Simulation summary

[PBE] zincblende boron monophosphide (remark: doubtful: it includes the strain energy of another functional's geometry): energy relative to the wurtzite structure = -11.10 meV/atom
[PBEsol] ReMn5Pt2 (P4/mmm) (remark: doubtful: it includes the strain energy of another functional's geometry): formation energy = -0.13 eV/atom